Calculated properties

With r2SCAN ΔSCF on r2SCAN+rVV10 geometries, we obtain for a surface Zn atom (bonded to 3 O, and to Cl of the adsorbate; 1.7 Å below the adsorbate-free surface's top heavy atom) beside intact adsorbed AlCl3 on InGaZnO4 (amorphous, bare surface) (coverage 0.86 per nm²) (remark: its lab check passed, but had no case like this; one small patch, and a learned potential made the glass) a binding energy offset of the zinc 2p3/2 photoemission peak from the substrate's own peak of 0.53 eV, an initial-state part of BE(Zn 2p3/2) − BE(substrate Zn 2p3/2) of 0.47 eV and a screening component of the substrate-referenced zinc 2p3/2 binding-energy shift of 0.06 eV.

With r²SCAN, we obtain for C at the O position (C_O) in monoclinic gallium(III) oxide (on the 4i site with 3 Ga neighbours at a mean 1.87 Å) a net atomic charge of C from Bader analysis, defect charge state +4 of 1.27 e, a net atomic charge of C from Bader analysis, defect charge state +3 of 0.62 e, a net atomic charge of C from Bader analysis, defect charge state +2 of 0.27 e, a net atomic charge of C from Bader analysis, defect charge state +1 of -0.41 e, a net atomic charge of C from Bader analysis, defect charge state 0 of -0.81 e and a net atomic charge of C from Bader analysis, defect charge state -1 of -1.30 e.

Calculations on the reaction H* + H* → H2(g) (recombinative desorption) at neighbouring atoms of two dimers in one row (Si-H and Si-H) on H-covered Si(001)-2×1, with one Ga atom in the nearest like top site that isn't bonded to the site (no H on Ga, 2.36 nm² cell) with RPBE//r2SCAN+rVV10 (remark: r2SCAN+rVV10 missed its lab check on barriers) yield an activation energy of 2.10 eV, a backward barrier from the adsorbed products of 0.01 eV and an effective energy barrier including the desorption step (largest climb from any state to any later state) of 2.10 eV.

With HSE06+rVV10 on r2SCAN+rVV10 geometries, we obtain for single Ni atom on freestanding monolayer 1H-MoSe2 with one Mo and three adjacent Se atoms removed from the upper face (where it lands from above, in a periodic sheet of 77 atoms) an E_HOMO vs. vacuum level on the side with the atom of -5.59 eV and a lowest unoccupied molecular orbital (LUMO) energy with respect to the vacuum on the atom's side of the sheet of -4.76 eV.

Calculations on the reactant complex of the gas-phase protolysis MoO2F2 + CH3OH → MoO2(CH3O)F + HF (singlet) with ωB97X-D3(BJ) yield a length of the Mo–F bond that is cleaved in the reaction of 1.89 Å, a Mo–F Mayer BO (bond cleaved in the reaction) of 0.73, a length of the H–O bond that is cleaved in the reaction of 0.97 Å, a H–O Mayer BO (bond cleaved in the reaction) of 0.94, a Mo-O internuclear distance for the bond formed in going from reactants to products of 2.26 Å and a Mayer bond order of the Mo–O bond formed in the reaction of 0.31.

With ωB97M-V//ωB97X-D3(BJ), we obtain for the gas-phase conversion of SiH2Cl2 to SiH2ClN(CH3)2 via protonolysis by HN(CH3)2 with release of HCl a quantum tunnelling correction factor at 100 °C from the Eckart model for the highest transition state of 1, a quantum tunnelling correction factor at 200 °C from the Eckart model for the highest transition state of 1, a quantum tunnelling correction factor at 300 °C from the Eckart model for the highest transition state of 1 and a quantum tunnelling correction factor at 400 °C from the Eckart model for the highest transition state of 1.

With r2SCAN+rVV10, we obtain for a free-standing rock-salt (Fm-3m) MgO(100) slab with 8 cation layers (2×2 cell, with 2 HCl taken up on each face per 35 Å² cell) (remark: not checked against measurements) a longitudinal surface stress along the 5.92 Å edge of the surface cell (negative if compressive) of 0.88 N/m, a surface stress f_⊥ (perpendicular to the 5.92 Å cell edge, positive for tension) of 1.18 N/m and an absolute off-diagonal component of the surface stress tensor, with one axis along the 5.92 Å cell edge of 0.08 N/m.

Calculations on Hf(OiPr)4 adsorbed on bare Cu2O(111) (coverage 0.81 per nm², intact) with r2SCAN+rVV10 (remark: not checked against measurements; counts from the monomer, though the vapour can be largely dimers) yield an adsorption energy E_ads (negative = exothermic) of -3.99 eV.